{"formula": "(100)-oriented PtNiAl2 surface", "sg": "Pmn21", "case": "8.3 Å thin film", "xc": "PBE", "specific surface energy [J m-2]": 1.60}
{"formula": "(11-20)-oriented PtSeTe surface", "sg": "P3m1", "case": "7.8 Å thin film", "xc": "LDA", "remark": "doubtful: it includes the strain energy of another functional's geometry", "specific surface energy [J m-2]": 1.11}
{"formula": "(11-20)-oriented ordered Hf0.5Ti0.5N surface", "sg": "P-6m2", "case": "7.6 Å thin film", "xc": "PBE", "remark": "doubtful: it includes the strain energy of another functional's geometry", "specific surface energy [J m-2]": 2.70}
{"formula": "CoAgAl2", "sg": "P4mm", "case": "(110) surface, 6.8 Å film", "xc": "EAM (force field)", "specific surface energy [J m-2]": 1.11}
{"formula": "(010)-oriented TiSi surface", "sg": "Cmmm", "case": "8.4 Å thin film", "xc": "MACE-MPA-0 (machine-learned potential)", "specific surface energy [J m-2]": 1.23}
{"formula": "(001)-oriented MgHg2 surface", "sg": "C2/m", "case": "13.5 Å thin film", "xc": "r2SCAN", "remark": "doubtful: it includes the strain energy of another functional's geometry", "specific surface energy [J m-2]": 0.59}
{"formula": "(001)-oriented ReSTe surface", "sg": "F-43m", "case": "15.3 Å thin film", "xc": "SCAN", "remark": "doubtful: it includes the strain energy of another functional's geometry", "specific surface energy [J m-2]": 0.61}
{"formula": "(110)-oriented zinc-blende HfC surface", "sg": "F-43m", "case": "7.1 Å thin film", "xc": "PET-OMat-S (machine-learned potential)", "specific surface energy [J m-2]": 1.87, "measured": "HfC (phase not stated): mean surface energy = 1.825 J/m² (1773 K, multiphase equilibrium)"}
{"formula": "(110)-oriented TiMoN surface", "sg": "Imma", "case": "5.9 Å thin film", "xc": "PET-OMat-S (machine-learned potential)", "specific surface energy [J m-2]": 2.44}
{"formula": "zinc-blende CdTe", "sg": "F-43m", "case": "(110) surface, 9.4 Å film", "xc": "PBE+D3(BJ)", "remark": "doubtful: it includes the strain energy of another functional's geometry", "specific surface energy [J m-2]": 0.36}
{"formula": "InAlN2", "sg": "Pmn21", "case": "(100) surface, 4.9 Å film", "xc": "PET-MAD-S 1.6 (machine-learned potential)", "specific surface energy [J m-2]": 1.79}
{"formula": "B2AlP2As", "sg": "P3m1", "case": "(11-20) surface, 3.5 Å film", "xc": "PET-OMat-S (machine-learned potential)", "specific surface energy [J m-2]": 0.66}
{"formula": "(010)-oriented TiMoAl6 surface", "sg": "C2/m", "case": "3.8 Å thin film", "xc": "r2SCAN+D3(BJ)-ATM", "remark": "doubtful: it includes the strain energy of another functional's geometry", "specific surface energy [J m-2]": 2.20}
{"formula": "(11-20)-oriented delta-WN surface", "sg": "P-6m2", "case": "7.1 Å thin film", "xc": "PET-MAD-S 1.6 (machine-learned potential)", "specific surface energy [J m-2]": 1.97}
{"formula": "(100)-oriented ordered Ba0.5Sr0.5Si2 surface", "sg": "I-4m2", "case": "6.7 Å thin film", "xc": "WC", "remark": "doubtful: it includes the strain energy of another functional's geometry", "specific surface energy [J m-2]": 0.94}
{"formula": "(010)-oriented ScCu2InO4 surface", "sg": "C2/m", "case": "8.1 Å thin film", "xc": "LDA", "specific surface energy [J m-2]": 1.18}
{"formula": "(11-20)-oriented AuInSeTe surface", "sg": "R3m", "case": "9.1 Å thin film", "xc": "rev-vdW-DF2", "remark": "doubtful: it includes the strain energy of another functional's geometry", "specific surface energy [J m-2]": 0.23}
{"formula": "YAlN2", "sg": "P3m1", "case": "(11-20) surface, 5.2 Å film", "xc": "PBE", "remark": "doubtful: it includes the strain energy of another functional's geometry", "specific surface energy [J m-2]": 0.95}
{"formula": "akimotoite (MgSiO3)", "case": "(10-11)-oriented surface, 11.7 Å thin film", "xc": "PBE+D3(BJ)", "remark": "doubtful: it includes the strain energy of another functional's geometry", "specific surface energy [J m-2]": 2.09}
{"formula": "(110)-oriented AgPb surface", "sg": "Pm-3m", "case": "10.4 Å thin film", "xc": "PET-OMat-S (machine-learned potential)", "specific surface energy [J m-2]": 0.30}
{"formula": "(111)-oriented Rh surface", "case": "8.9 Å thin film", "xc": "MEAM (force field)", "specific surface energy [J m-2]": 2.60}
{"formula": "(001)-oriented LiAlO2 surface", "sg": "P41212", "case": "7.8 Å thin film", "xc": "WC", "specific surface energy [J m-2]": 1.86}
{"formula": "(110)-oriented beta-LiAl surface", "sg": "Fd-3m", "case": "11.2 Å thin film", "xc": "PET-MAD-S 1.6 (machine-learned potential)", "specific surface energy [J m-2]": 0.81}
{"formula": "(11-20)-oriented AlB2-type ScB2 surface", "case": "7.8 Å thin film", "xc": "MS2", "remark": "doubtful: it includes the strain energy of another functional's geometry", "specific surface energy [J m-2]": 3.20}